Calculated properties

Q: What does DFT-r2SCAN give for ZrCo4Pt [No. 216]?
A: The reflectance at 450 nm is 55 %, the reflectance at 550 nm is 52 %, the reflectance at 633 nm is 56 % and the reflectance at 650 nm is 58 %.

Q: What does r2SCAN+rVV10 give for Sr2ZnP [No. 38]?
A: The reflectance at 450 nm is 34 %, the reflectance at 550 nm is 41 %, the reflectance at 633 nm is 34 % and the reflectance at 650 nm is 33 %.

Q: What does DFT-r2SCAN give for CaRhAs [No. 198]?
A: The reflectance at 450 nm is 48 %, the reflectance at 550 nm is 49 %, the reflectance at 633 nm is 53 % and the reflectance at 650 nm is 52 %.

Q: What does DFT-r2SCAN give for TiPt6Cu5 [No. 65]?
A: The reflectance at 450 nm is 61 %, the reflectance at 550 nm is 62 %, the reflectance at 633 nm is 60 % and the reflectance at 650 nm is 60 %.

Task: estimate the DFT-r2SCAN result for Ag2Au7Ge2 [No. 71].
Answer: reflectance at 450 nm 64 %, reflectance at 550 nm 71 %, reflectance at 633 nm 72 % and reflectance at 650 nm 72 %

Q: What does DFT-r2SCAN give for Rh7Bi4S4 [No. 12]?
A: The reflectance at 450 nm is 48 %, the reflectance at 550 nm is 50 %, the reflectance at 633 nm is 50 % and the reflectance at 650 nm is 50 %.

Q: What does DFT-r2SCAN give for Y3Mg3IrPt2 [P-62m]?
A: The reflectance at 450 nm is 45 %, the reflectance at 550 nm is 54 %, the reflectance at 633 nm is 62 % and the reflectance at 650 nm is 62 %.

Task: estimate the DFT-r2SCAN result for Ba3Ag4Sn4 [No. 71].
Answer: reflectance at 450 nm 41 %, reflectance at 550 nm 39 %, reflectance at 633 nm 48 % and reflectance at 650 nm 48 %

Q: What does DFT-r2SCAN give for Sc5SiO5 [C2/m]?
A: The reflectance at 450 nm is 28 %, the reflectance at 550 nm is 23 %, the reflectance at 633 nm is 22 % and the reflectance at 650 nm is 22 %.

Task: estimate the DFT-r2SCAN result for La5RhSn2 [No. 55].
Answer: reflectance at 450 nm 44 %, reflectance at 550 nm 47 %, reflectance at 633 nm 49 % and reflectance at 650 nm 49 %

Q: What does DFT-r2SCAN give for Y3Ir7B2 [No. 166]?
A: The reflectance at 450 nm is 56 %, the reflectance at 550 nm is 61 %, the reflectance at 633 nm is 63 % and the reflectance at 650 nm is 63 %.

Q: What does DFT-r2SCAN give for Hf3CP2 [P-3m1]?
A: The reflectance at 450 nm is 37 %, the reflectance at 550 nm is 34 %, the reflectance at 633 nm is 36 % and the reflectance at 650 nm is 37 %.

Task: estimate the DFT-r2SCAN result for Zn7Ga [I4/mmm].
Answer: reflectance at 450 nm 77 %, reflectance at 550 nm 87 %, reflectance at 633 nm 94 % and reflectance at 650 nm 95 %

Q: What does DFT-r2SCAN give for Mg5Ag6Al [No. 71]?
A: The reflectance at 450 nm is 78 %, the reflectance at 550 nm is 70 %, the reflectance at 633 nm is 61 % and the reflectance at 650 nm is 59 %.

Q: What does DFT-r2SCAN give for Ta6C3N [No. 146]?
A: The reflectance at 450 nm is 48 %, the reflectance at 550 nm is 53 %, the reflectance at 633 nm is 53 % and the reflectance at 650 nm is 54 %.

Q: What does DFT-r2SCAN give for CaYNi [No. 63]?
A: The reflectance at 450 nm is 53 %, the reflectance at 550 nm is 59 %, the reflectance at 633 nm is 56 % and the reflectance at 650 nm is 55 %.

Task: estimate the DFT-r2SCAN result for CaHfRh4Si4 [No. 123].
Answer: reflectance at 450 nm 43 %, reflectance at 550 nm 55 %, reflectance at 633 nm 54 % and reflectance at 650 nm 54 %

Q: What does DFT-r2SCAN give for AgAuGa4 [No. 123]?
A: The reflectance at 450 nm is 81 %, the reflectance at 550 nm is 74 %, the reflectance at 633 nm is 63 % and the reflectance at 650 nm is 61 %.

Q: What does DFT-r2SCAN give for Sr2Ir3AgGa4 [P-4m2]?
A: The reflectance at 450 nm is 57 %, the reflectance at 550 nm is 57 %, the reflectance at 633 nm is 59 % and the reflectance at 650 nm is 60 %.

Task: estimate the DFT-r2SCAN result for AuGa [No. 62].
Answer: reflectance at 450 nm 73 %, reflectance at 550 nm 73 %, reflectance at 633 nm 74 % and reflectance at 650 nm 74 %

Q: What does r2SCAN+rVV10 give for gold(I) sulfide [No. 129]?
A: The reflectance at 450 nm is 33 %, the reflectance at 550 nm is 32 %, the reflectance at 633 nm is 35 % and the reflectance at 650 nm is 36 %.

Q: What does DFT-r2SCAN give for Nb4ZnC2Sb [No. 187]?
A: The reflectance at 450 nm is 50 %, the reflectance at 550 nm is 52 %, the reflectance at 633 nm is 55 % and the reflectance at 650 nm is 56 %.

Task: estimate the DFT-r2SCAN result for La2Ge3Si [Fmmm].
Answer: reflectance at 450 nm 50 %, reflectance at 550 nm 51 %, reflectance at 633 nm 52 % and reflectance at 650 nm 54 %

Task: estimate the DFT-r2SCAN result for Sr2Ni3CuSn4 [No. 115].
Answer: reflectance at 450 nm 40 %, reflectance at 550 nm 47 %, reflectance at 633 nm 55 % and reflectance at 650 nm 57 %